DFT results

Within r²SCAN+U, MnNa4O6Sb (P1, #1) is found to have a CBM effective mass of 5.90 mₑ.